DFT results

Q: What does DFT-r2SCAN give for hexagonal MgPtSn (P63mc)?
A: The hyperbolic bandwidth is 0.00 eV, the chroma in the L*a*b* color space is 3, the L* value is 75, the colour coordinate a* is 1, the color coordinate b* is 3 and the minimum plasma frequency over polarization directions is 6.49 eV.

Task: estimate the r2SCAN+rVV10 result for α-GeSe (Pnma).
Answer: DOS effective mass of electrons mde 0.66 m_0, effective electron mass mn* in the direction of lowest mass 0.10 m_0, largest principal value of the conduction-band effective mass tensor 1.30 m_0, energy of the next band above the CBM at the same k-point, relative to the CBM 1.65 eV, DOS effective mass md* for holes 1.32 m_0 and smallest principal effective mass of holes 0.70 m_0

Q: What does r2SCAN+rVV10 give for monoclinic F6Pb2Sn (P21/c)?
A: The low-frequency dielectric constant is 26.9.

Q: What does HSE06+D3 give for orthorhombic Br14Pb5Sr3Te (Imm2)?
A: The computed min. direct gap is 2.90 eV and the theoretical density is 6.17 g/cm^3.

In experiments on CsSb (P212121), the density is 4.58 g/cm³ (X-ray).
Q: What does r2SCAN+rVV10 give for orthorhombic CsSb (P212121)?
A: The theoretical density is 4.57 g/cm^3, the energy relative to competing phases is -36 meV/atom and the cohesive energy is 2.41 eV per atom.

Q: What does DFT-PBE give for tetragonal Cd2LiMg (I4/mmm)?
A: The E_f is -0.19 eV per atom.

Q: What does DFT (LDA) give for tetragonal CsHS (P4/nmm)?
A: The attenuation length at a wavelength of 30.4 nm from time-dependent DFT is 130.4 nm, the attenuation length at a wavelength of 58.4 nm from time-dependent DFT is 13.6 nm, the TD-DFT reflectivity R at λ = 30.4 nm is 0.30 %, the TD-DFT reflectivity R at λ = 58.4 nm is 8.6 % and the 1/e absorption depth at 30.4 nm normalised to that at 58.4 nm is 9.6.

Task: estimate the DFT-r2SCAN result for triclinic C2Cl2N2S2Zr (P-1).
Answer: electronic dielectric constant 3.97

Q: What does DFT-r2SCAN give for orthorhombic CaNi2P2Sr (Aea2)?
A: The E_f is -0.99 eV per atom.

Q: What does DFT-HSE06 give for Cs2SnBiAs (C2/m)?
A: The computed energy gap is 1.16 eV.

Task: estimate the DFT-r2SCAN result for monoclinic BaP3 (C2/m).
Answer: electronic dielectric constant 8.86

Q: What does DD-r2SCANH with spin-orbit coupling give for Ca2IBrF2 (P4mm)?
A: The lowest direct band-to-band transition energy minus band gap in DD-r2SCANH is 0.00 eV.